Within PBEsol, tetragonal SnCuHf (I4/mmm) is found to have an electronic density of states near the Fermi level (within about 0.4 eV) of 0.375 states/eV per atom. Within HISS, Oᵢ⁰ in cubic Pt₇Sc (Fm3̄m) (32-atom cell) is found to have an electronic density of states near the Fermi level (within about 0.4 eV) of 0.605 states/eV per atom.